Calculated properties

When the reaction Mo(N(CH3)2)2N* + H* → Mo(N(CH3)2)N* + HN(CH3)2* on Mo/N-terminated β-Mo2N(001) is calculated with r2SCAN+rVV10//rev-vdW-DF2 (remark: the same calculation in rev-vdW-DF2 missed its lab check; the saddle is only one stage's, and another may be higher; DFT didn't follow the whole path), the energy barrier measured from the isolated adsorbed reactants is 1.64 eV. We ran r2SCAN+rVV10 on a Cl atom (bonded to Mo, and to Ru of the surface; one of 2 alike) of intact adsorbed MoCl5 on (0001) face of ruthenium with 25% of its hcp hollows filled by oxygen in a 2×2 superstructure (surface coverage 0.99 nm⁻²) (remark: at best metastable, as a reacted form is lower) and found that its length of the Cl–Mo bond is 2.48 angstrom, its Cl(adsorbate)-Ru(surface) bond distance is 2.43 angstrom and its z coordinate relative to the highest non-hydrogen atom of the slab without adsorbate is 1.2 angstrom. We ran r2SCAN with a full core hole on an O atom (neighbours Ga at 1.88 Å (which has 4 O), In at 2.09 Å (5 O), In at 2.18 Å (5 O), In at 2.58 Å (6 O); 2.48 Å from the defect) at an O vacancy (charge +2; the missing O was bonded to 3 In; nearest metals In at 2.3 Å, In at 2.3 Å, In at 2.5 Å, In at 3.1 Å and In at 3.2 Å) in a-In–Ga–Zn–O with cation ratio In:Ga:Zn = 10:1:1 (1 eV smearing, energy calibration from the experimental ZnO peak position) (remark: not checked against measurements; a learned potential made the glass) and found that its O K-edge XAS peak cross-section (1st of 3 peaks) is 0.90 Mb, its absolute height of the 2nd of 3 peaks in the oxygen K-edge absorption spectrum is 0.89 Mb and its photoabsorption cross-section σ at the 3rd of 3 O K-edge peaks is 0.37 Mb. When scandium atom replacing molybdenum in a free-standing 2H-MoSe2 monolayer is calculated with dielectric-dependent range-separated hybrid r2SCAN (remark: such values missed their lab check), the (1+/0) thermodynamic transition level above the valence band edge is 0.16 eV, the donor ionization energy (1+/0) is 2.27 eV, the vacuum-aligned ε(+1/0) is -5.82 eV, the acceptor ionization energy (0/1-) is 1.18 eV, the (0/1-) thermodynamic transition level below the conduction band edge is 1.25 eV and the vacuum-aligned ε(0/-1) is -4.80 eV. We ran ωB97M-V//ωB97X-D3(BJ) on the gas-phase dissociation V(OH)4⁺ → V(OH)3⁺ + OH (remark: not checked against measurements) and found that its dissociation energy (T = 0 K) is 3.37 eV. We ran a collision-limit estimate on r2SCAN-D4//PBE0-D3(BJ) on the gas-phase reaction LaCp3(OH2) → LaCp3 + H2O (remark: not checked against measurements) and found that its upper-limit estimate of log10(k_∞ / s⁻¹) at T = 200 °C is 9.9, its upper-limit estimate of log10(k_∞ / s⁻¹) at T = 300 °C is 10.9 and its upper-limit estimate of log10(k_∞ / s⁻¹) at T = 400 °C is 11.6. We ran rev-vdW-DF2 on the band of the Si-C stretch of CH3 bonded to Si (mixed with the wag of SiH2 bonded to C and Ge; one mode per cell) at the reacting site after the step SiH3CH3(g) → SiH2CH3* + H* (at neighbouring atoms of two dimers in one row (bare Ge and bare Ge)) on Si(001)-2×1 surface without adsorbates (simulation cell of 2.4 nm²) (remark: the product may have lower forms) and found that its mean bond length ⟨r⟩ of the stretching bonds is 1.883 angstrom. We ran r2SCAN meta-GGA on an O atom (neighbours Ga at 1.87 Å (which has 5 O), In at 2.05 Å (5 O), In at 2.14 Å (6 O); 1.94 Å from the defect) at an O vacancy (charge +2; the missing O was bonded to 3 In; nearest metals In at 2.3 Å, In at 2.5 Å, In at 2.7 Å, In at 3.2 Å and Ga at 3.5 Å) in a-InGaZnO4 cooled at a rate of 270 × 10¹² K/s (remark: not checked against measurements; a learned potential made the glass; without the cell's charged background, about 0.2 eV higher per unit of positive charge; with the core hole its sign may differ) and found that its O 1s XPS binding energy shift (initial-state approximation) referenced to the mean of all O sites in the defect-free film is -0.62 eV and its initial-state oxygen 1s core-electron binding energy minus that of the same atom without the defect is -0.56 eV.